Q: What does GGA-PBEsol give for In2SeS in Pmn21 (remark: doubtful: it relaxed to a cell whose proportions differ from the given one's by over 8%)?
A: The volume is 24.4 Å³/atom.

Task: estimate the PET-OMAD-S (machine-learned potential) result for tetragonal Na$_2$CuPS$_4$ in I$\bar{4}$, tetragonal.
Answer: frequency of the lowest Γ-point optical mode (negative values denote imaginary frequencies) 54.79 cm-1

Q: What does HSE give for triclinic BeGa$_2$Te$_3$Se in P1, triclinic?
A: The calculated density is 5.326 g cm⁻³, the average nearest-neighbor distance ⟨d$_{NN}$⟩ is 2.405 Å, the a is 5.736 Å, the unit cell dimension b is 5.744 Å, the lattice constant c is 7.021 Å and the avg. distance from Ga to its 4 NNs is 2.587 Å.

Task: estimate the rev-vdW-DF2 result for tetragonal Ti$_2$NiSi (titanium nickel silicide) in P4/mmm, tetragonal (remark: doubtful: it includes the strain energy of another functional's geometry).
Answer: enthalpy of formation -0.54 eV/atom